Within HSE06@PBE, Ba2HfPbO6 (Cmmm) (on the lattice of Sr2HfPbO6) is found to have a calculated minimum direct band gap of 2.871 eV.
Ca3AsPO8 (R3m) (+3% uniaxial strain along [11-20]) was studied in DFT-PBE, where its calculated minimum direct band gap equals 4.287 eV.